DFT results

When As_Cu (site 2 of 2) in barium copper oxide (BaCu3O4) (Cmmm) (1 in every 12 substituted) is calculated with PBEsol (remark: doubtful), the substitution energy is -1.0 eV.
When Ni_Zn (site 3 of 3) in calcium palladium zinc silicide (Ca2PdZn4Si3) (P-4m2) (1 in every 12 substituted) is calculated with PBEsol (remark: doubtful: it relaxed to a cell whose proportions differ from the given one's by over 8%), the substitution energy is 0.0 eV.
When Ge_Al in Hf3Rh2Al3 intermetallic (P-62m) (1 in every 9 substituted) is calculated with optB88-vdW (remark: doubtful: it includes the strain energy of another functional's geometry), the substitution energy is 0.0 eV.
When Ta_Zr in L12 ZrAl3 (Pm-3m) (1 in every 8 substituted) is calculated with r2SCAN (remark: doubtful), the substitution energy is 1.4 eV.
When Ge substituting for Ga in Ti6ZnGa (Pm-3) (1 in 4) is calculated with PET-MAD-S 1.6 (machine-learned potential), the substitution energy is -0.5 eV.
We ran r2SCAN+SOC on Ir_Pt (4-fold site) in Ba2Pt3AuGa4 intermetallic (P-4m2) (1 in every 12 substituted) (remark: doubtful: it includes the strain energy of another functional's geometry) and found that its substitution energy is 1.0 eV.
We ran r2SCAN on Si substituting for Ga in FeNiGa2 (P4/mmm) (1 in 16) and found that its substitution energy is -0.3 eV.
When Br_O in zircon-type LuVO4 (1 in every 24 substituted) is calculated with HSE06, the substitution energy is 4.2 eV.
When Zr substituting for Bi in NiPtBi2O8 (P2/m) (1 in 4) is calculated with r2SCAN, the substitution energy is -7.3 eV.
We ran PBEsol on Hf_Mo in C40 MoSi2 (1 in every 9 substituted) and found that its substitution energy is 0.2 eV.
We ran r2SCAN+D3(BJ)-ATM on C_N in titanium nitride (Ti2N) (P-3m1) (1 in every 9 substituted) and found that its substitution energy is 2.2 eV.
When S_Te in Cu2ZnGeTe4 (I-4) (1 in every 16 substituted) is calculated with PBEsol, the substitution energy is -0.4 eV.